C1 N1 Ti2 [P3m1, No. 156] was studied in DFT-PBEsol, where its D(E) averaged from about 0.4 eV below to about 0.4 eV above EF equals 0.310 states/eV per atom.
PbGeAs2 [R3m] was studied in DFT (LDA) (remark: without LO-TO splitting), where its highest optical phonon frequency at Γ equals 299 cm-1.
FeCoPtNi [Pmmm] (+1.6% biaxial strain in the (001) plane) was studied in DFT-PBE, where its longest Pt–neighbour distance in the first coordination sphere equals 2.621 Å and its out-of-plane strain ε⊥ for the (001) orientation equals -1.561 %.
Within PBE0@PBE, Mo3 Te8 W1 [Pmm2, No. 25] (+2% biaxial strain in the (010) plane) is found to have a calculated electronic band gap of 1.71 eV.
Within DFT-PBEsol, NiAg [R-3m] is found to have a ρ_calc of 10.20 g/cm3, an average nearest-neighbor distance ⟨dNN⟩ of 2.661 Å, a cell length a of 2.693 Å, a lattice parameter c of 12.96 Å and a shortest Ag–X distance (X any atom) of 2.661 Å.
Within DFT-r2SCAN, O8 Sn1 Zn6 [Fm-3m, No. 225] is found to have a volume of 10.6 Å3/atom.
Ag1 Bi1 Cl4 [C2/m, No. 12] was studied in vdW-DF-C09, where its volume equals 26.3 Å3/atom.
Cr3 Si5 Sn1 Zr3 [Immm, No. 71] was studied in DFT-PBE, where its volume equals 15.7 Å3/atom.
B2 Rh1 V2 [Pnnm, No. 58] was studied in DFT-PBE, where its cell length a equals 7.166 Å, its unit-cell parameter b equals 9.273 Å and its lattice parameter c equals 3.065 Å.
Nb2AlC MAX phase [P6_3/mmc, No. 194] was studied in DFT-PBEsol, where its D(E) averaged from about 0.2 eV below to about 0.2 eV above EF equals 0.404 states/eV per atom.
Within rev-vdW-DF2, Cd1 O2 Pb1 [P4/nmm, No. 129] is found to have an effective mass of electrons of 0.51 m_e.
O5 Ta2 [Cmmm, No. 65] (+2.25% biaxial strain in the (001) plane) was studied in revPBE (remark: without LO-TO splitting), where its highest optical phonon frequency at Γ equals 725 cm-1.
Within DFT-PBE, Cd1 O7 Ta2 Zn1 [Imma, No. 74] is found to have a calculated lowest direct band-gap energy E_dir of 2.296 eV.
Al3 In2 N7 Sc2 [R3m, No. 160] (-3% biaxial strain in the (0001) plane) was studied in DFT-PBEsol, where its volume equals 9.9 Å3/atom.
Within MACE-MPA-0 (machine-learned potential), O4 Si1 Sn1 [Cc, No. 9] (remark: without LO-TO splitting) is found to have a highest optical phonon frequency at Γ of 1033 cm-1.
Pb2SrIrO6 [Fm-3m] was studied in CHGNet 0.3.0 (machine-learned potential), where its volume equals 15.8 Å3/atom.